Calculated properties

| formula | symmetry | functional | formation energy [eV/atom] |
|---|---|---|---|
| CsRbSc2Hf6N10 | Pm | r2SCAN | -1.73 |
| NbCuAu7In | Cm, no. 8 | HSE06 | -0.07 |